isolated slab with 6 metal-atom layers built from bulk ferroelectric Pca21 HfO₂ in the (001) orientation, polar axis c, 1×2 cell, with 2 × (OH⁻ added on the positive face and H⁺ added on the negative face), doped with 1 La for Hf and 1 F for O per 52 Å² cell, dopants in the middle layers / r2SCAN+rVV10 (remark: not checked against measurements) / shortest distance from La to F: 3.16 Å / mean change in the bond vectors far from the dopants: 0.13 Å